Simulation summary

* Ge2SnCl7F in No. 8: rev-vdW-DF2 formation energy referenced to the C2/m phases of Ge2SnF8 and Ge2SnCl8 11.51 meV/atom